crystal, symmetry, system, theory, remark, result
CoSr3C3N3(0001) surface, "P63/m, no. 176", 5.3 Å thin film, HSE06, -, mean distance to the closest neighbouring atom 1.689 Å; distance between the top and bottom atomic planes of the slab 2.766 Å; smallest interatomic separation 1.229 Å
ordered Hg0.2Zn0.8S0.8Se0.2(1 0 0) surface, "Imm2, no. 44", 5.8 Å thin film, r2SCAN, -, mean distance to the closest neighbouring atom 2.329 Å; distance between the top and bottom atomic planes of the slab 4.421 Å; smallest interatomic separation 2.273 Å
B19′ TiNi(0 0 1) surface, -, 4.6 Å thin film, r2SCAN, -, mean distance to the closest neighbouring atom 2.497 Å; distance between the top and bottom atomic planes of the slab 2.494 Å; smallest interatomic separation 2.497 Å
Ti5MoZn4, P4/mmm, "(110) surface, 6.7 Å film", r2SCAN, -, mean distance to the closest neighbouring atom 2.665 Å; distance between the top and bottom atomic planes of the slab 4.614 Å; smallest interatomic separation 2.615 Å
MnPd10, C2/m, "(001) surface, 17.7 Å film", PBEsol, -, mean distance to the closest neighbouring atom 2.675 Å; distance between the top and bottom atomic planes of the slab 16.79 Å; smallest interatomic separation 2.556 Å
ZnPdPtSc(1 0 0) surface, "I-4m2, no. 119", 6.1 Å thin film, r2SCAN, -, mean distance to the closest neighbouring atom 2.667 Å; distance between the top and bottom atomic planes of the slab 4.478 Å; smallest interatomic separation 2.598 Å
AlIr2Mg2(1 0 0) surface, "Immm, no. 71", 7.8 Å thin film, r2SCAN, -, mean distance to the closest neighbouring atom 2.519 Å; distance between the top and bottom atomic planes of the slab 5.874 Å; smallest interatomic separation 2.384 Å
Al5Rh6Ti(0 1 0) surface, "Cmmm, no. 65", 6.3 Å thin film, r2SCAN, -, mean distance to the closest neighbouring atom 2.564 Å; distance between the top and bottom atomic planes of the slab 4.315 Å; smallest interatomic separation 2.528 Å
PuK2Cl6(1 1 0) surface, "C2/m, no. 12", 11.7 Å thin film, PBEsol, -, mean distance to the closest neighbouring atom 2.692 Å; distance between the top and bottom atomic planes of the slab 8.537 Å; smallest interatomic separation 2.560 Å
Zn2RuSc2(1 1 0) surface, "I4/mmm, no. 139", 4.5 Å thin film, r2SCAN, -, mean distance to the closest neighbouring atom 2.632 Å; distance between the top and bottom atomic planes of the slab 2.332 Å; smallest interatomic separation 2.623 Å
CuAu3Hf2, -, "slab model of the (110) surface, ≈7 Å thick, Au → Hg substitution at the outermost Au sites", PBEsol, -, mean distance to the closest neighbouring atom 2.769 Å; vertical height h between the lowest and highest atoms 5.872 Å; nearest-neighbor distance between a substituted site and the rest of the film 2.773 Å
In4ScY2La(11-20) surface, "R-3m, no. 166", 13.1 Å thin film, r2SCAN, -, mean distance to the closest neighbouring atom 3.180 Å; distance between the top and bottom atomic planes of the slab 11.37 Å; smallest interatomic separation 3.110 Å
Ni2LiSi(1 1 0) surface, "Fm-3m, no. 225", 5.8 Å thin film, r2SCAN, -, mean distance to the closest neighbouring atom 2.311 Å; distance between the top and bottom atomic planes of the slab 5.196 Å; smallest interatomic separation 2.196 Å
K2IrCl2Br4, C2/m, "(001) surface, 17.5 Å film", r2SCAN, -, mean distance to the closest neighbouring atom 2.620 Å; distance between the top and bottom atomic planes of the slab 14.78 Å; smallest interatomic separation 2.306 Å
Pd2AuCuSn4, -, "(10-10) film, about 11 Å thick, with Pb for the outermost Sn", PBEsol, -, mean distance to the closest neighbouring atom 2.667 Å; vertical height h between the lowest and highest atoms 9.680 Å; nearest-neighbor distance between a substituted site and the rest of the film 2.727 Å
Pb3S2Se, P21/m, "(010) surface, 6.0 Å film", r2SCAN, -, mean distance to the closest neighbouring atom 2.697 Å; distance between the top and bottom atomic planes of the slab 2.892 Å; smallest interatomic separation 2.653 Å
Al5Ni2Ti(1 0 0) surface, "I4/mmm, no. 139", 3.9 Å thin film, r2SCAN, -, mean distance to the closest neighbouring atom 2.428 Å; distance between the top and bottom atomic planes of the slab 2.067 Å; smallest interatomic separation 2.358 Å
NiLaSi2(11-20) surface, "R-3m, no. 166", 3.9 Å thin film, r2SCAN, -, mean distance to the closest neighbouring atom 2.494 Å; distance between the top and bottom atomic planes of the slab 1.935 Å; smallest interatomic separation 2.293 Å
Ru3NbTa2(1 1 0) surface, "P4/mmm, no. 123", 4.3 Å thin film, r2SCAN, -, mean distance to the closest neighbouring atom 2.586 Å; distance between the top and bottom atomic planes of the slab 2.178 Å; smallest interatomic separation 2.552 Å
Mo4Ta5Hf(1 0 1) surface, "P4/mmm, no. 123", 6.3 Å thin film, r2SCAN, -, mean distance to the closest neighbouring atom 2.635 Å; distance between the top and bottom atomic planes of the slab 5.577 Å; smallest interatomic separation 2.571 Å
NiCoSrP2(1 0 0) surface, "I-4m2, no. 119", 7.6 Å thin film, PBEsol, -, mean distance to the closest neighbouring atom 2.339 Å; distance between the top and bottom atomic planes of the slab 6.102 Å; smallest interatomic separation 2.103 Å
Mn3Ge(0001) surface, "P63/mmc, no. 194", 6.2 Å thin film, PBEsol, doubtful, mean distance to the closest neighbouring atom 2.462 Å; distance between the top and bottom atomic planes of the slab 4.595 Å; smallest interatomic separation 2.423 Å
Al2AgPtTi2(11-20) surface, "P-6m2, no. 187", 4.4 Å thin film, r2SCAN, -, mean distance to the closest neighbouring atom 2.685 Å; distance between the top and bottom atomic planes of the slab 2.856 Å; smallest interatomic separation 2.629 Å
Cr2Rh2C, -, "(10-11) film, about 9 Å thick (on the ordered crystal's own axes), with Mo for the outermost Cr", PBEsol, -, mean distance to the closest neighbouring atom 2.181 Å; vertical height h between the lowest and highest atoms 8.786 Å; nearest-neighbor distance between a substituted site and the rest of the film 2.034 Å